| compound | symmetry | system | functional | remark | average DOS within approximately ±0.2 eV of the Fermi level [states/eV per atom] | spin polarization P close to the Fermi level [%] | largest on-site spin moment [μ_B] |
|---|---|---|---|---|---|---|---|
| orthorhombic FeMn2O6 | Cmce, orthorhombic | nanosheet, 2-layer | LDA | not the ground state | 0.683 | -98.76 | 2.720 |